{"formula": "Pd₃S(001) on La₂SiO₅(010)", "xc": "r²SCAN+rVV10", "remark": "this method failed a lab check: work of separation", "work of separation W_sep [J m⁻²]": 0.83}
{"formula": "Zr₅Al₃C(0001) on GaSb(111)A", "xc": "r²SCAN+rVV10", "remark": "this method failed a lab check: work of separation", "work of separation W_sep [J m⁻²]": 2.15}
{"formula": "HfSiS(001) on Bi₄Si₃O₁₂(100)", "xc": "r²SCAN+rVV10", "remark": "this method failed a lab check: work of separation", "work of separation W_sep [J m⁻²]": 0.70}
{"formula": "AlTi₄N₃(0001) on PdSb₂(111)", "xc": "r²SCAN+rVV10", "work of separation W_sep [J m⁻²]": 3.24, "Φ(AlTi₄N₃) − Φ(PdSb₂) [eV]": 0.30}
{"formula": "ZrSi₂(010) on BaTe(100)", "xc": "r²SCAN+rVV10", "remark": "this method failed a lab check: work of separation", "work of separation W_sep [J m⁻²]": 0.81}
{"formula": "CuTe(001) on CuS(0001)", "xc": "r²SCAN+rVV10", "work of separation W_sep [J m⁻²]": 0.39, "minimum distance across the interface d_min [Å]": 3.19, "Φ(CuTe) − Φ(CuS) [eV]": -1.15}
{"formula": "trigonal SiO₂(011̄1) on Sc₂O₃(100)", "xc": "r²SCAN+rVV10", "work of separation W_sep [J m⁻²]": 1.82, "interface dipole potential [eV]": 1.24}
{"formula": "Cu₃NbSe₄(110) on PtO₂(100)", "xc": "r²SCAN+rVV10", "work of separation W_sep [J m⁻²]": 1.08, "interface dipole potential [eV]": -0.22}
{"formula": "ZrSi₂(010) on NaNO₃(101̄4)", "xc": "r²SCAN+rVV10", "remark": "this method failed a lab check: work of separation", "work of separation W_sep [J m⁻²]": 2.41}
{"formula": "BaAu₂P₄(001) on tetragonal ZrO₂(100)", "xc": "r²SCAN+rVV10", "work of separation W_sep [J m⁻²]": 0.85, "minimum distance across the interface d_min [Å]": 2.61, "interface dipole potential [eV]": -0.94}
{"formula": "CuRhO₂(101̄4) on Ca₄As₂O(001)", "xc": "r²SCAN+rVV10", "work of separation W_sep [J m⁻²]": 1.61, "interface dipole potential [eV]": 2.43}
{"formula": "Bi₂Te₃(0001) on Si(111)", "xc": "r²SCAN+rVV10", "work of separation W_sep [J m⁻²]": 0.93, "interface dipole potential [eV]": 0.29}
{"formula": "Zn₂SnO₄(001) [spinel (100)] on MoO₃(100)", "xc": "r²SCAN+rVV10", "work of separation W_sep [J m⁻²]": 0.32}
{"formula": "Fd-3m C(110) on Aea2 Si2CN4(100)", "xc": "r²SCAN+rVV10", "work of separation W_sep [J m⁻²]": 2.34, "interface dipole potential [eV]": 0.19}
{"formula": "LiPd(101̄0) on TiAlN₂(001) [rock salt (100)]", "xc": "r²SCAN+rVV10", "remark": "the work of separation and contact potential missed their lab checks", "work of separation W_sep [J m⁻²]": 2.09, "Φ(LiPd) − Φ(TiAlN₂) [eV]": 1.52}
{"formula": "I41md NbP(001) on P21/m Zn3Mo2O9(001)", "xc": "r²SCAN+rVV10", "remark": "this method failed a lab check: work of separation", "work of separation W_sep [J m⁻²]": 1.69}